Calculated properties

formula & space group & case & theory & remark & ΔE relative to R3m [meV atom⁻¹] \\
\hline
moissanite-6H (SiC) & - & - & DFT (PBEsol) & doubtful: it includes the strain energy of another functional's geometry & 0.10 \\
ZnS & P63/mmc & - & PBEsol+D3(BJ) & doubtful: it includes the strain energy of another functional's geometry & 243.5 \\
hexagonal ordered Si$_{0.5}$Sn$_{0.5}$ & P6$_{3}$mc & starting from P63mc structure 1 & DFT (LDA) & doubtful: it includes the strain energy of another functional's geometry & 2.13 \\
monoclinic KNbO$_{3}$ & C2/m & - & vdW-DF-C09 & doubtful: it includes the strain energy of another functional's geometry & 137.7 \\